Calculated properties

With rVV10, we obtain for monoclinic TiZr₂HfTe₈ (P2/m, No. 10) a heat of formation of -0.77 eV per atom.
Calculations on tetragonal LiNi₈ (I4/mmm, No. 139) with DFT-r2SCAN yield a heat of formation of 0.04 eV per atom.
Calculations on monoclinic BiInSe₂ (Cm, No. 8) with PET-OMAD-S (machine-learned potential) yield a heat of formation of -0.37 eV per atom.
With PET-OMat-S (machine-learned potential), we obtain for HfFe2Sn3 (Cmmm) a heat of formation of 0.00 eV per atom.
With DFT-r2SCAN, we obtain for KHF2 (R-3m) a heat of formation of -2.42 eV per atom. Measurements on KHF2 (I4/mcm) find a formation enthalpy of -927.7 kJ/mol (298.15 K).
Calculations on NbSn2S6 (C2/m) with DFT-r2SCAN (remark: doubtful: it includes the strain energy of another functional's geometry) yield a heat of formation of -0.69 eV per atom.
Calculations on cubic Zn₄P₆N₁₂S (I-43m, No. 217) with DFT (LDA) (remark: doubtful: it includes the strain energy of another functional's geometry) yield a heat of formation of -0.94 eV per atom.
Calculations on CoIr5Si3 (I-4m2) with DFT-r2SCAN (remark: doubtful) yield a heat of formation of -0.45 eV per atom.
Calculations on cubic SnZr₅N₈ (F-43m, No. 216) with DFT-r2SCAN yield a heat of formation of -1.46 eV per atom.
With MACE-MPA-0 (machine-learned potential), we obtain for rhombohedral Al₂PtEu (R-3m, No. 166) a heat of formation of -0.77 eV per atom.
Calculations on SnAsTe3 (P21/m) with DFT-r2SCAN yield a heat of formation of -0.08 eV per atom.
With DFT-r2SCAN, we obtain for Ta2Mo4C3 (C2/m) (C2/m order with 44% unlike pairs) a heat of formation of -0.31 eV per atom.
With PET-OMat-S (machine-learned potential), we obtain for rhombohedral CsSbTe₂ (R3m, No. 160) a heat of formation of -0.53 eV per atom.
With N12, we obtain for tetragonal Zn₄Na₂KCsP₄ (I4mm, No. 107) a heat of formation of -0.33 eV per atom.
With DFT-HSE06, we obtain for tetragonal Hf₃Ba₄Se₁₀ (I4/mmm, No. 139) a heat of formation of -1.86 eV per atom.
With MACE-MPA-0 (machine-learned potential), we obtain for monoclinic Ga₆Zn₆Fe (C2/m, No. 12) (remark: doubtful: it relaxed to a cell whose proportions differ from the given one's by over 8%) a heat of formation of -0.02 eV per atom.